Computed values

La3CuSiS7 in P63, No. 173 by HSE => computed Eg (direct) 2.82 eV
TlSn2I5 in I4/mcm, No. 140 by r²SCAN+rVV10 => net magnetic moment μ 0.00 μB/atom
Ba3Al2Si2H4 in R-3m, No. 166 by r²SCAN+rVV10 => net magnetic moment μ 0.00 μB/atom
Si: silicon with 1 C and 1 Si added, in charge state +2, structure c7a0d7 by r²SCAN => energy difference ΔE with respect to the starting configuration -0.76 eV
BaCaMg2Si2 in P4/nmm, No. 129 by GGA-PBE => crystal density 3.01 g/cc, ΔE vs. competing phases 22 meV/atom, energy of cohesion 3.05 eV/atom, D(EF) 0.10 per eV per atom
ScHfCN in P4/nmm, No. 129 by r²SCAN => net magnetic moment μ 0.00 μB/atom
platinum on BO2-terminated BaZrO3 strained by +0% with titanium incorporated at the dielectric surface by PBEsol => dead-layer equivalent oxide thickness 0.293 Å of SiO₂, interfacial work of separation 2.42 J m⁻²
Sr2CaTeO6 in R-3, No. 148 by GGA-PBEsol => crystal density 5.27 g/cc